First-principles data

[RPBE//rev-vdW-DF2] SiCl4* → SiCl3* + Cl* on Si-terminated CoSi2(111) with 16.1 Si/nm² preadsorbed, A = 1.12 nm²: transition-state energy referenced to the vapor-phase reactant = 1.43 eV
[RPBE//rev-vdW-DF2] the reaction N2H4* → NH2NH* + H* on Mo(110) precovered with 2.3 (EtCp) per nm², 1.75 nm² cell (remark: any barrier to entering the layer is left out): transition-state energy referenced to the vapor-phase reactant = 0.83 eV
[optB88-vdW//rev-vdW-DF2] H2O(ads) → OH(ads) + H(ads) on Ru(10-15) at a PhEt precoverage of 1.8 nm⁻², 1.69 nm² cell, PhEt: ethylbenzene (remark: the same calculation in rev-vdW-DF2 missed its lab check on clean surfaces' barriers; any barrier to entering the layer is left out): transition-state energy referenced to the vapor-phase reactant = 0.05 eV
[RPBE//rev-vdW-DF2] surface reaction CH3OH_ads → CH3O_ads + H_ads on Rh(111) with 3.0 × 10¹⁴ cm⁻² of preadsorbed PF3, A = 1.01 nm² (remark: any barrier to entering the layer is left out): transition-state energy referenced to the vapor-phase reactant = 0.95 eV
[optB88-vdW//rev-vdW-DF2] SiH3CH3* dissociation to SiH2CH3* and H* on the Ni/Si-terminated NiSi(111) surface at a preadsorbed CH3 coverage of 5.2 nm⁻², A = 1.16 nm² (remark: the same calculation in rev-vdW-DF2 missed its lab check on clean surfaces' barriers; any barrier to entering the layer is left out; DFT didn't follow the whole path): transition-state energy referenced to the vapor-phase reactant = 0.35 eV
[r²SCAN+rVV10//rev-vdW-DF2] reaction Ti(N(CH3)2)4* → Ti(CH3NCH2)(N(CH3)2)3* + H* on Si-terminated C54-TiSi2(111) precovered with 8.8 Cl per nm², A = 1.82 nm² (remark: the same calculation in rev-vdW-DF2 missed its lab check on clean surfaces' barriers; the layer has a lower arrangement that the search missed; the surface itself rearranges; the layer rearranges into a higher form than its reference, and a lower one may exist; may include a further rebuilding of the surface): transition-state energy referenced to the vapor-phase reactant = 0.58 eV
[RPBE//rev-vdW-DF2] SiH3Cl* dissociation into SiH3* and Cl* on the Si-terminated (112) surface of tetragonal MoSi2 with 6.5 preadsorbed Br atoms per nm², A = 1.24 nm² (remark: the layer has a lower arrangement that the search missed; the barrier may be too high, as the path starts above the reactants' lowest state; the surface itself rearranges; the layer rearranges into a higher form than its reference, and a lower one may exist): transition-state energy referenced to the vapor-phase reactant = 3.05 eV, coverage-induced shift of the transition-state energy from its clean-surface value, both relative to the gas phase = 2.39 eV
[rev-vdW-DF2] surface reaction HCHO_ads → HCO_ads + H_ads on Ir(111) with 2.9 × 10¹⁴ cm⁻² of preadsorbed PF3, A = 1.03 nm² (remark: this method missed its lab check on clean surfaces' barriers; any barrier to entering the layer is left out; the saddle is mainly another motion than the bond's breaking): transition-state energy referenced to the vapor-phase reactant = -0.94 eV
[RPBE//rev-vdW-DF2] reaction Al(CH3CH(CH2)CH3)3* → Al(CH3CH(CH2)CH3)2* + CH3CH(CH2)CH3* on Al/Ni-terminated NiAl(110) precovered with 2.4 Me-amd per nm², 1.64 nm² cell, Me-amd: N,N'-dimethylacetamidinate (remark: the layer rearranges into a higher form than its reference, and a lower one may exist; any barrier to entering the layer is left out): transition-state energy referenced to the vapor-phase reactant = 4.44 eV
[r²SCAN+rVV10//rev-vdW-DF2] WOCl4* dissociation into WOCl3* and Cl* on the Si-terminated (112) surface of tetragonal WSi2 with 12.1 preadsorbed O atoms per nm², A = 1.24 nm² (remark: the same calculation in rev-vdW-DF2 missed its lab check on clean surfaces' barriers; the barrier may be far too high, as the path may not begin at the reactant's lowest pose; the surface itself rearranges; the layer rearranges into a higher form than its reference, and a lower one may exist; may include a further rebuilding of the surface; a lower path, on which other bonds change too, may exist): transition-state energy referenced to the vapor-phase reactant = -0.39 eV
[rev-vdW-DF2] reaction Cu(Me-amd)* → Cu(CH3NC(CH3)NCH2)* + H* on Al-terminated θ-CuAl2(001) precovered with 16.4 H per nm², 1.46 nm² cell, Me-amd: N,N'-dimethylacetamidinate (remark: this method missed its lab check on clean surfaces' barriers; the barrier may be too high, as the path starts above the reactants' lowest state; the surface itself rearranges; the layer rearranges into a higher form than its reference, and a lower one may exist; the search may have missed a lower arrangement of the layer; may include a further rebuilding of the surface): transition-state energy referenced to the vapor-phase reactant = -3.05 eV, coverage-induced shift of the transition-state energy from its clean-surface value, both relative to the gas phase = 0.69 eV
[r²SCAN+rVV10//rev-vdW-DF2] Al(C2H5)3(ads) → Al(C2H5)2(ads) + C2H5(ads) on RuAl(100) (Al termination, F precoverage 11.2 nm⁻²), A = 1.07 nm² (remark: the same calculation in rev-vdW-DF2 missed its lab check on clean surfaces' barriers; the layer rearranges into a higher form than its reference, and a lower one may exist; any barrier to entering the layer is left out): transition-state energy referenced to the vapor-phase reactant = -1.45 eV